Simulation summary

Crystal  System  Method  Remark  Result
a-InGaZnO4 (cooling rate 3 K/ps)  Zn atom (bonded to 4 O; 3.87 Å from the defect) at an O vacancy (charge 0; the missing O was bonded to 1 Ga and 3 Zn; nearest metals Ga at 1.6 Å, Zn at 1.8 Å, Zn at 1.8 Å, Zn at 3.1 Å and Ga at 3.4 Å)  LAK on r2SCAN geometries  such values missed their lab check; a learned potential made the glass  ⁶⁷Zn quadrupolar coupling constant C_Q 10.9 MHz
amorphous phase of In-Ga-Zn-O with 1:2:1 cation stoichiometry  Zn atom (bonded to 4 O; 3.31 Å from the defect) at an O vacancy (charge 0; the missing O was bonded to 1 In and 2 Ga; nearest metals Ga at 1.4 Å, In at 1.7 Å, Ga at 2.9 Å, Zn at 3.3 Å and Ga at 3.4 Å)  r2SCAN meta-GGA  such values missed their lab check; a learned potential made the glass  ⁶⁷Zn quadrupolar coupling constant C_Q -18.3 MHz; asymmetry parameter of the nuclear quadrupole interaction 0.74
amorphous phase of In-Ga-Zn-O with 1:1:2 cation stoichiometry  Zn atom (bonded to 4 O; 2.57 Å from the defect) at interstitial H (charge +1; as a hydroxyl; nearest metals Ga at 2.5 Å, Zn at 2.6 Å, Zn at 2.6 Å, Ga at 2.7 Å and In at 2.7 Å)  r2SCAN meta-GGA  such values missed their lab check; a learned potential made the glass; the sign means little, as η is near 1  ⁶⁷Zn quadrupolar coupling constant C_Q 12.4 MHz; asymmetry parameter of the nuclear quadrupole interaction 0.94
amorphous phase of In-Ga-Zn-O with 3:1:2 cation stoichiometry  Zn atom (bonded to 3 O; 3.22 Å from the defect) at interstitial H (charge -1; as H on metal; nearest metals Zn at 1.7 Å, Ga at 1.8 Å, In at 2.6 Å, Ga at 3.2 Å and Zn at 3.2 Å)  HSE06 on r2SCAN geometries  such values missed their lab check; a learned potential made the glass; usually not the lowest form at this charge  ⁶⁷Zn quadrupolar coupling constant C_Q -53.3 MHz
amorphous phase of In-Ga-Zn-O with 5:1:6 cation stoichiometry  Zn atom (bonded to 4 O; 2.42 Å from the defect) at interstitial H (charge -1; as H on metal; nearest metals In at 1.9 Å, Zn at 1.9 Å, Zn at 2.4 Å, In at 2.5 Å and Ga at 3.2 Å)  LAK on r2SCAN geometries  such values missed their lab check; a learned potential made the glass; usually not the lowest form at this charge  ⁶⁷Zn quadrupolar coupling constant C_Q 11.5 MHz
amorphous phase of In-Ga-Zn-O with 1:3:2 cation stoichiometry  Zn atom (bonded to 5 O; 3.26 Å from the defect) at an O vacancy holding one H (charge -1; as H on metal; the missing O was bonded to 1 In, 1 Ga and 1 Zn; nearest metals Zn at 1.5 Å, Ga at 1.6 Å, In at 2.4 Å, Ga at 3.1 Å and Zn at 3.3 Å)  LAK on r2SCAN geometries  such values missed their lab check; a learned potential made the glass; the structure isn't a minimum in HSE06; metals trap two of the electrons, and in HSE06 such forms are almost never as stable as charge +1  ⁶⁷Zn quadrupolar coupling constant C_Q 18.6 MHz
amorphous phase of In-Ga-Zn-O with 2:1:2 cation stoichiometry  Zn atom (bonded to 5 O; to 4 O without the defect; 3.84 Å from the defect) at interstitial H (charge +1; as a hydroxyl; nearest metals In at 2.5 Å, Ga at 2.7 Å, In at 2.7 Å, In at 2.9 Å and Ga at 2.9 Å)  HSE06 on r2SCAN geometries  such values missed their lab check; a learned potential made the glass  ⁶⁷Zn quadrupolar coupling constant C_Q 16.9 MHz
amorphous phase of In-Ga-Zn-O with 1:3:6 cation stoichiometry  Zn atom (bonded to 5 O; 3.28 Å from the defect) at an O vacancy holding two H (charge 0; as two H on metals; the missing O was bonded to 1 In, 1 Ga and 1 Zn; nearest metals Ga at 2.2 Å, Zn at 2.2 Å, In at 2.3 Å, Zn at 3.3 Å and Zn at 3.5 Å)  r2SCAN meta-GGA  such values missed their lab check; a learned potential made the glass  ⁶⁷Zn quadrupolar coupling constant C_Q 20.4 MHz; asymmetry parameter of the nuclear quadrupole interaction 0.35
amorphous phase of In-Ga-Zn-O with 1:1:4 cation stoichiometry  Zn atom (bonded to 4 O; 2.40 Å from the defect) at an O vacancy (charge +2; the missing O was bonded to 1 In and 3 Zn; nearest metals Zn at 2.4 Å, Zn at 2.4 Å, Zn at 2.4 Å, In at 2.6 Å and Zn at 3.1 Å)  r2SCAN meta-GGA  such values missed their lab check; a learned potential made the glass; includes a lasting rearrangement of the glass  ⁶⁷Zn quadrupolar coupling constant C_Q 25.9 MHz; asymmetry parameter of the nuclear quadrupole interaction 0.43
amorphous In-Zn-O with In:Zn = 1:3  Zn atom (bonded to 4 O; 2.74 Å from the defect) at interstitial H (charge +1; as a hydroxyl; nearest metals Zn at 2.1 Å, Zn at 2.4 Å, In at 2.6 Å, In at 2.7 Å and Zn at 2.7 Å)  LAK on r2SCAN geometries  such values missed their lab check; a learned potential made the glass; includes a lasting rearrangement of the glass  ⁶⁷Zn quadrupolar coupling constant C_Q 25.0 MHz
amorphous In-Zn oxide (In:Zn = 1:1)  Zn atom (bonded to 4 O at 1.96 to 2.03 Å), defect-free, quenched sample 1  r2SCAN with semicore states  such values missed their lab check; a learned potential made the glass  ⁶⁷Zn quadrupolar coupling constant C_Q 10.1 MHz
amorphous Ga-Zn oxide (Ga:Zn = 1:5)  Zn atom (bonded to 4 O; 1.98 Å from the defect) at an O vacancy (charge +2; the missing O was bonded to 1 Ga and 2 Zn; nearest metals Zn at 2.0 Å, Ga at 2.0 Å, Zn at 2.5 Å, Zn at 3.2 Å and Ga at 3.2 Å)  r2SCAN meta-GGA  such values missed their lab check; a learned potential made the glass  ⁶⁷Zn quadrupolar coupling constant C_Q 21.9 MHz; asymmetry parameter of the nuclear quadrupole interaction 0.66